{"formula": "monoclinic Cr1 O7 P2", "sg": "P21", "xc": "r2SCAN+U", "remark": "without LO-TO splitting", "highest zone-center phonon frequency [cm⁻¹]": 1232}
{"formula": "monoclinic Na1 Pa1 Rb2 Te4", "sg": "P2/m", "xc": "r2SCAN+rVV10", "vibrational free energy (50 K) [meV/atom]": 15, "vibrational free energy (100 K) [meV/atom]": 6, "vibrational free energy (200 K) [meV/atom]": -26, "vibrational free energy (298 K) [meV/atom]": -71, "vibrational free energy (600 K) [meV/atom]": -252, "vibrational free energy (1000 K) [meV/atom]": -552}